{"compound": "α-AlF3(01-12) decorated with a single added AlF3 unit", "system": "reaction Al* + 3 F* + H2(g) → AlHF2(g) + HF(g) at the added Al atom (originally bonded to 5 F), in-plane supercell area: 1.92 nm2", "method": "HSE06-D3(BJ)//r²SCAN+rVV10", "remark": "r2SCAN+rVV10 missed its lab check on which materials etch", "overall reaction energy, normalised to the number of atoms removed [eV]": 4.63}